Tl₃CuIn₄Se₈ [P2₁] was studied in r2SCAN+rVV10, where its magnetic moment per atom equals 0.00 μB per atom.
Cs₃SrSiS₄I [P2₁/c] was studied in Slack's formula on r2SCAN's elastic constants, where its lattice thermal conductivity estimated with the Slack equation at 300 K equals 0.2 W/m-K.
Cu₃Al₂ [P3̄m1] was studied in r²SCAN, where its bulk elastic modulus equals 125 GPa.
Nb₃W [Immm] was studied in r²SCAN, where its density equals 11.03 g cm⁻³, its energy relative to the most stable decomposition products equals 9 meV/atom, its cohesive energy equals 6.84 eV per atom and its DOS at the Fermi level equals 1.03 per eV per atom.
Within r²SCAN, Rh₂Si(001) surface [Pnma] is found to have a work function φ of 4.65 eV.
TiNbVO₆ [P2₁] was studied in HSE06, on the structure from r2SCAN, where its electronic dielectric constant equals 5.69.
Within Boltzmann equation in PET-MAD, on a structure that the potential relaxed and DFT didn't, ordered OsGa₂.₅Al₀.₅ [Cmm2] (temperature: 300) is found to have an average phonon thermal conductivity at 300 K from Boltzmann transport with an ML potential of 5.26 W/m-K, a lattice thermal conductivity (LTC) along the highest-LTC direction, MLFF-based BTE, 300 K of 5.91 W/m-K, a lowest principal lattice thermal conductivity (LTC) at 300 K from a phonon BTE calculation with a machine learning potential (MLP) of 4.32 W/m-K, a κL,max/κL,min at 300 K (MLIP, BTE) of 1.37, a directionally averaged lattice thermal conductivity κL of the isotopically pure crystal at 300 K from the phonon BTE with an ML potential of 5.32 W/m-K and an average phonon broadening relative to mode frequency at 300 K from the BTE with a machine-learning force field of 1.20 %.
Within r²SCAN, MgAl2S4 [Imma] is found to have a modulus of rigidity (G) of 48 GPa and a Young modulus of 123 GPa.
Within r²SCAN, Sr₂Cd₁₇ [R3̄m] is found to have a magnetic moment per atom of 0.00 μB per atom.
Mg₃Te₂Se [Imm2] was studied in r2SCAN+rVV10, where its V/N equals 30.7 A^3/atom.
La₅Bi₂O₆ [I4/mmm] was studied in r²SCAN, where its density equals 6.75 g cm⁻³, its energy relative to the most stable decomposition products equals 67 meV/atom, its cohesive energy equals 6.21 eV per atom and its DOS at the Fermi level equals 0.11 per eV per atom.
antiperovskite Na₃HTe was studied in r²SCAN, where its bulk elastic modulus equals 26 GPa.